Simulation summary

At the r2SCAN+rVV10 level, a C atom (in CO; bonded to O, and to 3 Cu of the surface) of the adsorbed product of the step Mo(CO)6 → Mo(CO)5* + CO* on clean (111) surface of copper (at a coverage of 1.14/nm²) (remark: the product may have lower forms) shows a C-O bond distance of 1.17 Å, a shortest C(adsorbate)–Cu(surface) bond length of 2.02 Å, a longest adsorbate–surface C–Cu bond of 2.04 Å and a vertical distance above the highest heavy atom of the adsorbate-free surface of 1.5 Å.
At the r2SCAN+rVV10 level, a C atom (in CO; bonded to O, and to 3 Ir of the surface) of reacted Mo(CO)6 (split into C5MoO5 (on Ir and O) and CO (on Ir)) on Ir(111), with a quarter layer of O in fcc hollows (2×2) (coverage 0.98 per nm²) (remark: other products may be lower) shows a C-O bond distance of 1.18 Å, a shortest C(adsorbate)–Ir(surface) bond length of 2.07 Å, a longest adsorbate–surface C–Ir bond of 2.21 Å and a vertical distance above the highest heavy atom of the adsorbate-free surface of 0.3 Å.
According to r2SCAN+rVV10, a C atom (in C5MoO5; bonded to O and Mo, and to 2 Ru and Al of the surface) of reacted Mo(CO)6 (split into C5MoO5 (on Al and Ru) and CO (on Al and Ru)) on clean RuAl(110) slab (at a coverage of 1.00/nm²) (remark: other products may be lower) has a C-O bond distance of 1.24 Å, a C-Mo bond distance of 2.09 Å, a shortest C(adsorbate)–Ru(surface) bond length of 2.16 Å, a longest adsorbate–surface C–Ru bond of 2.28 Å, an adsorbate–substrate bond distance d(C–Al) of 2.22 Å and a vertical distance above the highest heavy atom of the adsorbate-free surface of 1.6 Å.
At the r2SCAN+rVV10 level, a C atom (bonded to O and Co, and to Ni of the surface; one of 2 alike) of intact adsorbed CoCp(CO)2 on clean NiAl(110) slab (at a coverage of 1.08/nm²) shows a C-O bond distance of 1.18 Å, a C-Co bond distance of 1.89 Å, an adsorbate–substrate bond distance d(C–Ni) of 1.87 Å and a vertical distance above the highest heavy atom of the adsorbate-free surface of 1.9 Å.
At the HSE06 at r2SCAN's lattice level, the Mg_Hf–C_O complex in monoclinic HfO2 in P21/c (C1-symmetric defect at the 3-fold O site, q = -2) shows a d(C–O) at the defect of 1.561 Å.
At the r2SCAN+rVV10 level, a C atom (in C5MoO5; bonded to O and Mo, and to 3 Mo of the surface) of reacted Mo(CO)6 (split into C5MoO5 (on Mo and O) and CO (on Mo)) on Mo(110), with half a layer of O in threefold hollows (2×1) (coverage 0.89 per nm²) (remark: other products may be lower) shows a C-O bond distance of 1.25 Å, a C-Mo bond distance of 2.21 Å, a shortest C(adsorbate)–Mo(surface) bond length of 2.14 Å, a longest adsorbate–surface C–Mo bond of 2.36 Å and a vertical distance above the highest heavy atom of the adsorbate-free surface of 0.5 Å.
At the r2SCAN+rVV10 level, a C atom (bonded to O and 2 C) of intact adsorbed hexafluoroacetylacetone (enol) on bare alpha-Al2O3 (0001) (at a coverage of 0.73/nm²) (remark: at best metastable, as a reacted form is lower; a bond of the surface opens) shows a C-O bond distance of 1.33 Å, a shortest C–C bond of 1.34 Å, a maximum bond distance r_max(C–C) of 1.50 Å and a vertical distance above the highest heavy atom of the adsorbate-free surface of 2.9 Å.
According to r2SCAN+rVV10, a C atom (bonded to O and 2 C) of intact adsorbed hexafluoroacetylacetone (enol) on clean TiN(100) slab (at a coverage of 0.86/nm²) (remark: at best metastable, as a reacted form is lower) has a C-O bond distance of 1.34 Å, a shortest C–C bond of 1.37 Å, a maximum bond distance r_max(C–C) of 1.52 Å and a vertical distance above the highest heavy atom of the adsorbate-free surface of 2.4 Å.
According to RPBE at r2SCAN's lattice, C on O's site in β-Ga2O3 in C2/m (charge 0, at a 3-fold site of O, Cs symmetry) has a d(C–O) at the defect of 1.601 Å.
At the r2SCAN+rVV10 level, a C atom (in C5O5W; bonded to O and W, and to 3 Ru of the surface) of reacted W(CO)6 (split into C5O5W (on Ru) and CO (on Ru)) on bare Ru(0001) (coverage 0.99 per nm²) (remark: other products may be lower) shows a C-O bond distance of 1.25 Å, a C-W bond distance of 2.28 Å, a shortest C(adsorbate)–Ru(surface) bond length of 2.08 Å, a longest adsorbate–surface C–Ru bond of 2.29 Å and a vertical distance above the highest heavy atom of the adsorbate-free surface of 1.6 Å.
At the r2SCAN+rVV10 level, a C atom (in C6MoO6; bonded to O and Mo, and to N of the surface) of reacted Mo(CO)6 (turned into C6H2MoNO6 (with NH2 from the slab, on Si)) on Si3N4 (amorphous, 4.3 NH2 + 4.3 NH per nm²) (at a coverage of 0.86/nm²) (remark: one small patch, and a learned potential made the glass; the surface is metastable, as it has a lower form; other products may be lower) shows a C-O bond distance of 1.34 Å, a C-Mo bond distance of 2.19 Å, an adsorbate–substrate bond distance d(C–N) of 1.32 Å and a vertical distance above the highest heavy atom of the adsorbate-free surface of 0.0 Å.
According to r²SCAN, the V_Si–C_Si complex in α-quartz SiO2 in P3221 (q = -4, point group C1) (remark: the structure may be metastable in r2SCAN) has a shortest C–O bond length at the defect of 1.202 Å and a total spin magnetic moment of 0 μ_B.
At the r2SCAN+rVV10 level, a C atom (in CO; bonded to O, and to Ni of the surface) of reacted Ni(CO)4 (split into C3NiO3 (on Ni and Si) and CO (on Ni)) on clean NiSi(010) (Pnma setting, b the shortest axis) (at a coverage of 0.89/nm²) (remark: the thin slab distorts; the surface is metastable, as it has a lower form; other products may be lower) shows a C-O bond distance of 1.14 Å, an adsorbate–substrate bond distance d(C–Ni) of 1.79 Å and a vertical distance above the highest heavy atom of the adsorbate-free surface of 2.0 Å.
According to r2SCAN+rVV10, a C atom (in C5HF6O2; bonded to O and 2 C; one of 2 alike) of reacted hexafluoroacetylacetone (enol) (split into C5HF6O2 (on Zr) and H (on O)) on clean monoclinic ZrO2(-111) surface (at a coverage of 0.75/nm²) (remark: other products may be lower) has a C-O bond distance of 1.25 Å, a shortest C–C bond of 1.40 Å, a maximum bond distance r_max(C–C) of 1.54 Å and a vertical distance above the highest heavy atom of the adsorbate-free surface of 2.0 Å.